GGA-PBEsol predicts that a (100)-oriented surface of Sn2VSc in Pmn21, orthorhombic (6.4 Å film) has an average nearest-neighbor distance ⟨dNN⟩ of 2.657 angstrom, a vertical distance between the film's topmost and bottommost nuclei of 4.798 angstrom and a shortest interatomic distance of 2.320 angstrom.
GGA-PBE predicts that a (100)-oriented surface of Li3PSe4 in I-42m, tetragonal (8.9 Å film) has an average nearest-neighbor distance ⟨dNN⟩ of 2.324 angstrom, a vertical distance between the film's topmost and bottommost nuclei of 8.693 angstrom and a shortest interatomic distance of 2.195 angstrom.
HSE06@PBE gives Na2HF in P4/mmm, tetragonal a calculated energy gap of 4.75 eV.
GGA-PBE gives corundum-type In2O3 in R-3c, rhombohedral an elastic stiffness constant C44 of 55.49 GPa, a Poisson's ratio (Voigt–Reuss–Hill average) of 0.326, a vL (polycrystal) of 5.738 km/s, a shear sound speed (polycrystalline) of 2.918 km/s and a θD from elastic constants of 411.5 K.